{"compound": "amorphous InGaZnO4 with 6.9 OH per nm²", "system": "surface Zn atom (bonded to 4 O; 2.6 Å below the adsorbate-free surface's top heavy atom) beside intact adsorbed pyridine, coverage 0.86 per nm²", "method": "PBEsol ΔSCF on r2SCAN+rVV10 geometries", "remark": "its lab check passed, but had no case like this; one small patch, and a learned potential made the glass; the surface is metastable, as it has a lower form; a bond of the surface opens", "core-level Zn 2p3/2 binding-energy shift (relative to the substrate's own line) [eV]": -0.07}